Calculated properties

| compound | space group | system | theory | result |
|---|---|---|---|---|
| orthorhombic Co2La5Te | Fmmm | point defect Se_Te, substituted fraction x = 1/4 | HSE06 | substitution energy -0.2 eV |
| trigonal MoW2SiC4 | P3m1 | point defect V_C^{0} (next to 1 Mo and 3 Si), 32-atom simulation cell | PBEsol | density of states within about 0.4 eV of the Fermi energy 0.489 states/eV per atom |
| cubic GaNiRuMn | F-43m | (110) surface, d_slab = 6.2 Å | PBEsol | net magnetization 0.9 μ_B/atom |
| monoclinic MoCaBa2O6 | C2/m | - | HSE06 | theoretical band-gap energy 3.6 eV |